Simulation summary

| Crystal | Symmetry | System | Functional | Result |
|---|---|---|---|---|
| MnAl6Ge2 | P-62m | on the lattice of MnAl6Si2 | r2SCAN meta-GGA | bulk modulus K 115 GPa |
| trigonal Pu2O2S (plutonium(III) oxysulfide) | P-3m1, trigonal | - | optB88-vdW+U | net magnetic moment μ 2.00 μB/atom |